Computed values

| crystal | symmetry | case | method | surface energy γ [J/m²] |
|---|---|---|---|---|
| (10-11)-oriented CaIr3Si7 surface | R-3c | top layer half a plane of IrSi, then Si | DFT-r2SCAN | 1.73 |
| (201)-oriented La5O2NS4 surface | C2/m | top layer S, then O | DFT-r2SCAN | 0.77 |